With optB88-vdW, we obtain for ScInN2 in No. 123 a wavenumber of the lowest-lying optical phonon at the Brillouin zone centre (negative if imaginary) of 143.1 cm^-1. With DFT (LDA), we obtain for InBAl2As4 in No. 6 a wavenumber of the lowest-lying optical phonon at the Brillouin zone centre (negative if imaginary) of 57.94 cm^-1. With SevenNet-l3i5 (machine-learned potential), we obtain for CoNiF4 in No. 14 a wavenumber of the lowest-lying optical phonon at the Brillouin zone centre (negative if imaginary) of 73.22 cm^-1. With DFT-PBEsol, we obtain for MgCd2S2Se in No. 156 (under biaxial strain of -0.8% in the (11-20) plane) a wavenumber of the lowest-lying optical phonon at the Brillouin zone centre (negative if imaginary) of 33.10 cm^-1. Calculations on Cu2GaScO4 in P-3m1 (on the lattice of Cu2GaAlO4) with DFT-PBEsol yield a wavenumber of the lowest-lying optical phonon at the Brillouin zone centre (negative if imaginary) of 21.39 cm^-1 and an average ε∞ of 6.545. Calculations on wurtzite gallium(III) phosphide in No. 186 (ε_[11-20] = -0.5%, uniaxial) with DFT-PBEsol yield a wavenumber of the lowest-lying optical phonon at the Brillouin zone centre (negative if imaginary) of 73.29 cm^-1, an average ε∞ of 10.35 and a long-wavelength refractive index n∞ averaged over polarisation directions of 3.218. Experimentally, unstrained GaP (cubic, F-43m) has an electronic permittivity of 9.11. Experimentally, unstrained GaP (zincblende, F-43m) has a refractive index of 3.452 (about 540-590 nm where possible). Calculations on BaSrBi6 in No. 123 with DFT-PBE yield a wavenumber of the lowest-lying optical phonon at the Brillouin zone centre (negative if imaginary) of 26.10 cm^-1. With r²SCAN+D3(BJ), we obtain for 3R-gallium(II) selenide a wavenumber of the lowest-lying optical phonon at the Brillouin zone centre (negative if imaginary) of 59.07 cm^-1. With DFT-PBEsol, we obtain for CaMg2Bi2 in P-3m1 a wavenumber of the lowest-lying optical phonon at the Brillouin zone centre (negative if imaginary) of 57.57 cm^-1. Calculations on Si3C5 in No. 215 (under biaxial strain of -2.25% in the (001) plane) with DFT-PBE yield a wavenumber of the lowest-lying optical phonon at the Brillouin zone centre (negative if imaginary) of 379.1 cm^-1. Calculations on K3Sb (potassium antimonide) in No. 194 (under 3 GPa) with PET-OMAD-S (machine-learned potential) yield a wavenumber of the lowest-lying optical phonon at the Brillouin zone centre (negative if imaginary) of 36.67 cm^-1. Calculations on NiCuAl2 in No. 123 with DFT-PBEsol yield a wavenumber of the lowest-lying optical phonon at the Brillouin zone centre (negative if imaginary) of 89.29 cm^-1.